DFT results

Calculations on cubic strontium fluoride in Fm-3m, #225 with PET-OMAD-S (machine-learned potential) (remark: without LO-TO splitting) yield a maximum zone-center phonon frequency (no LO-TO splitting) of 280 cm-1. In experiments on it, the highest zone-centre phonon is 383 cm⁻¹ (fluorite, 300 K).